Calculated properties

| Crystal | Space group | Method | Remark | Net magnetic moment [μB per atom] |
|---|---|---|---|---|
| SnHgCs2S4 | C2/m, monoclinic | r²SCAN+rVV10 | - | 0.00 |
| CsNb3O8 | Cmcm | r²SCAN | - | 0.00 |
| Pt2Ni2B | P63/mmc, hexagonal | r²SCAN | the magnetic order is undecided | 0.07 |
| Ti2CF2 | R-3m, rhombohedral | r²SCAN+rVV10 | - | 0.00 |